Calculations on the (100) face of Ni<sub>2</sub>SrSi<sub>2</sub>N (space group I4/mmm, tetragonal) (3.8-Å-thick slab) with DFT-PBEsol yield a surface formation energy of 1.5 J/m². With DFT-r2SCAN, we obtain for a neutral La antisite on the In site in intermetallic LaAg<sub>3</sub>In<sub>2</sub> (space group P6<sub>3</sub>/mmc, hexagonal) (36 atoms per supercell) a mean radial displacement of the defect's first coordination shell (positive outward) of 0.098 Å and a displacement d<sub>max</sub> of the most displaced host atom of 0.174 Å. With MACE-MPA-0 (machine-learned potential), we obtain for N replacing S in luzonite Cu<sub>3</sub>AsS<sub>4</sub> (on 1 of 16 sublattice sites) a substitution energy E<sub>sub</sub> of 1.7 eV. Calculations on a neutral Pt-on-Rh antisite in Sc2Rh4Pt2B (space group I4/mmm) (36-atom cell, from the pure elements) with DFT-HSE06 (remark: doubtful: it includes the strain energy of another functional's geometry) yield a defect formation enthalpy ΔH<sub>f</sub> of -0.4 eV. With PET-OMat-S (machine-learned potential), we obtain for Ru<sub>2</sub>YGeSi (space group I4mm, tetragonal) an average volume per atom of 17 Å^3/atom. With DFT-r2SCAN, we obtain for Li substituting for Pd in Ti2IrPdCu2Al2 (space group P-4m2) (1 in 4) a lattice parameter a of 4.288 Å, a c-axis lattice parameter of 6.106 Å, a mean dopant–neighbour distance over the 8 closest atoms of 2.640 Å and an atomic volume change ΔΩ/Ω<sub>0</sub> of -0.248 %. With DFT-HSE06, we obtain for the (010) face of KO<sub>3</sub>I (space group P2<sub>1</sub>/m, monoclinic) (9.6-Å-thick slab) a calculated energy band gap of 4.6 eV. As measured, bulk KO3I (P1) has an optical gap of 4.02 eV (single crystal, 298 K, optical absorption edge). With HISS, we obtain for the (101) face of intermetallic CaV<sub>2</sub>Ga<sub>4</sub> (space group I4/mmm, tetragonal) (8.1-Å-thick slab) (remark: doubtful: it includes the strain energy of another functional's geometry) a surface formation energy of 1.6 J/m². Calculations on the (100) face of uranium iridium germanide (UIr<sub>2</sub>Ge<sub>2</sub>) (space group P4/nmm, tetragonal) (6.2-Å-thick slab) with DFT (LDA) (remark: not the ground state) yield a workfunction of 4.3 eV. With DFT-r2SCAN, we obtain for Hf<sub>2</sub>BN (space group Cmcm, orthorhombic) a density of electronic states g(E) within roughly 0.2 eV on either side of the Fermi level of 0.265 states/eV per atom. With HSE12s, we obtain for intermetallic FeRh<sub>2</sub>Co (space group I-4m2, tetragonal) a density of electronic states g(E) within roughly 0.4 eV on either side of the Fermi level of 0.490 states/eV per atom, a spin polarization near the Fermi level of -49.60 % and a max. atomic spin moment m<sub>s</sub> of 3.621 μ_B. Calculations on intermetallic TiBi<sub>4</sub> (space group C2/c, monoclinic) with BLYP yield a density of electronic states g(E) within roughly 0.4 eV on either side of the Fermi level of 0.688 states/eV per atom.